Simulation summary

| crystal | space group | functional | remark | energy of mixing from CaF2 and HgF2 in the Fm-3m structure [meV/atom] |
|---|---|---|---|---|
| Ca3HgF8 | Pm-3m | B3PW91 | doubtful: it includes the strain energy of another functional's geometry | 0.248 |
| HgCaF4 | No. 123 | RPA@r²SCAN | - | 6.701 |